Computed values

Compound, Space group, Case, Functional, Remark, Result
H₃PO₄-assisted aqueous reaction of H2O with the ring cluster Si(OH)₂NH(SiH₂NH)₃ (a model of silicon nitride) that breaks the Si–N bond of Si(OH)₂-NH, -, "1 M etchant, 3 more waters treated explicitly, associative channel", PBE0-D3(BJ)/SMD//B3LYP-D4, this method missed its lab check; ωB97M-V's Si-N barriers are far below those from measured etch rates, Δ‡G at 25 °C (greatest increase from the reactants or any preceding local minimum) 48.9 kJ/mol; log10(k_Eyring/s⁻¹) per bond at 25 °C with 1 mol/L etchant 4.2
Pca2_1 ZrO₂:Si with 6.25% Si on the cation sublattice and 1.56% uncompensated O vacancies on the O sublattice, -, "fully relaxed, one Zr₃₀Si₂O₆₃ special quasirandom structure (SQS), single-domain, x_1 along the long axis and x_3 along P, with P referenced to fluorite", r2SCAN+rVV10, not checked against measurements, "piezoelectric strain coefficient d33 -3.0 pm/V; piezoelectric strain coefficient d31 -2.9 pm/V; piezoelectric strain coefficient d32 -1.7 pm/V; piezoelectric strain coefficient d15 -3.4 pm/V; piezoelectric strain coefficient d24 10.2 pm/V; d33,f (clamped film, along c) -4.42 pm/V"
monoclinic hafnium oxide, -, "Os dopant on a Hf site, ground-state configuration in each charge state", HSE06, the supercell may bias an open shell's anisotropy; not checked against measurements, "dE_f/dε_∥ ((001) biaxial strain, tension positive, charge state +1, EF = E_VBM) 144 meV/%; linear coefficient of E_f(ε) for uniaxial stress in the [100] direction, ε > 0 in tension, charge state +1, εF at the VBM 44 meV/%"
beta-silicon nitride, -, Nb dopant on a Si site, r2SCAN, this charge state isn't settled, Bader charge on Nb for defect charge state q = +1 2.47 e; Bader charge on Nb for defect charge state q = 0 2.17 e; Bader charge on Nb for defect charge state q = -1 1.84 e; Bader charge on Nb for defect charge state q = -2 1.58 e; Bader charge on Nb for defect charge state q = -4 1.68 e
"PCl₃ on an initially clean TiO₂(101) surface, anatase polymorph", -, "coverage 0.86 per nm², reacted: split into PCl2 (on O and Ti) and Cl (on Ti), 1 P-Cl bond opened", HSE06-D3//r2SCAN+rVV10, not checked against measurements; other products may be lower, "reactive chemisorption energy, gas-phase reference (negative = exothermic) -2.02 eV"
"HfO₂ with the monoclinic P21/c structure, Sc acceptors on 18.8% of the cation sublattice, O-site vacancies (4.69%) providing charge compensation", -, "zero external stress, random alloy modelled by one Hf₂₆Sc₆O₆₁ SQS", r2SCAN+rVV10, -, "mean static k value at fixed strain 16.4; smallest principal value of εr^S (static) 14.2; ε2^S (static, ε1^S ≤ ε2^S ≤ ε3^S, principal values) 16.9; highest principal static relative permittivity at constant strain 18.2"
SiH* dissociation into H* and Si* on SiCl-covered Mo(110) (SiCl coverage 7.1 nm⁻²), -, 1.12 nm² of surface per periodic cell, rev-vdW-DF2, "this method missed its lab check on clean surfaces' barriers; the barrier may be far too high, as the top wasn't joined to the reactant; no saddle, as the path falls straight to the products", energy of the highest point on the proposed path relative to the adsorbed reactant 1.72 eV; peak energy of the proposed pathway relative to the adsorbed products at infinite separation 1.06 eV
"vacancy-compensated Sr-doped Pca2₁ Hf₀.₇₅Zr₀.₂₅O₂, Sr on 6.25% of cation sites and vacancies on 3.12% of O sites", -, "zero external stress, random alloy modelled by one Hf₂₃Zr₇Sr₂O₆₂ SQS", r2SCAN+rVV10, -, average transverse effective charge Z*T of Sr 2.64 e; average transverse effective charge Z*T of Hf 5.16 e; average transverse effective charge Z*T of Zr 5.23 e; average transverse effective charge Z*T of O -2.59 e
amorphous SiO2 with 4.1 OH per nm², -, "inhibitor layer of HCOOH (bound by HCOOH + OH* → CHO2* + H2O), 1.45 nm² cell", HSE06-D3(BJ)//r2SCAN+rVV10, r2SCAN+rVV10 missed its lab check on layers' densities and losses; one patch of a glass that a learned potential made; the full layer is unfavourable at 200 °C and 100 Pa; the slab has a lower form, "ΔE_rxn per added molecule, 3.4 → 4.1 nm⁻² 0.49 eV"
HZO (HfZrO₄), Pc, "complex formed by an Y dopant on a Hf site and a H interstitial defect, polar orthorhombic phase, Hf and Zr in alternate (001) planes, charge -2, C1 symmetry, local vibrational mode: the 3rd highest of 3", PBEsol at r2SCAN's lattice, -, ν_harm 1057 cm-1
monoclinic zirconia, -, "Si interstitial defect, in the lowest-energy configuration along its migration path", PBEsol, not checked against measurements, "lowest principal value of the elastic dipole tensor for q = +4, EF = E_VBM (positive = expansive) -1.8 eV; intermediate principal double-force moment of the defect (elastic dipole, positive = expansive), charge +4, Fermi level at the top of the valence band 7.9 eV; maximum eigenvalue of the elastic dipole tensor Pij for q = +4 and EF = E_VBM (positive = expansive) 21.1 eV"
monoclinic (P21/c) Hf0.5Zr0.5O2 with uncompensated vacancies on 6.25% of the O sites, -, "stress-free, one quasi-random Hf16Zr16O60 cell", HSE06, not checked against measurements, computed band-gap energy (counting any defect levels) 1.41 eV